Crystal  Space group  System  Theory  Result
intermetallic Y₅Ru₃  No. 193  -  r2SCAN meta-GGA  mean atomic volume 23.2 Å^3/atom
ruthenium iridium boride (RuIr₃B)  No. 156  -  r2SCAN meta-GGA  RMS Fermi velocity vF,rms 6.01 10⁵ m/s
ZrSn(BO3)2  R-3  -  r2SCAN meta-GGA  m*_DOS,e 3.85 mₑ; m*e along the lightest axis 1.38 mₑ; largest principal value of the conduction-band effective mass tensor 1.50 mₑ; energy separation to the next conduction band at the CBM 0.21 eV; m*_DOS,h 5.37 mₑ; effective hole mass mh* along the direction of smallest mass 1.50 mₑ
cesium zinc antimonide (Cs₂ZnSb₄)  No. 122  -  GGA-PBE  mean atomic volume 39.2 Å^3/atom
cesium lithium zirconium sulfide (CsLiZrS₃)  No. 63  -  r2SCAN meta-GGA  high-frequency dielectric constant 5.60; lowest optical phonon frequency ω_opt(Γ) 43 1/cm; highest phonon frequency at Γ with the non-analytical term correction 505 1/cm; average frequency of the IR-active modes 67 1/cm
cesium titanium nitride (Cs₂TiN₂)  No. 72  -  r2SCAN meta-GGA  ΔEf -0.78 eV per atom
strontium mercury sulfide (SrHgS₂)  No. 166  -  HSE06 hybrid DFT  ΔEf -1.28 eV per atom
KNaS₄Sb₂  No. 1  wavelength: 1550  crystal optics for second-harmonic generation (r2SCAN's bands, shifted to HSE06's gap)  Poynting-vector walk-off ρ (optimal PM direction, λ = 1550 nm) 8.4 degrees; birefringence at 1550 nm 0.425; shortest phase-matching SHG output wavelength 632 nm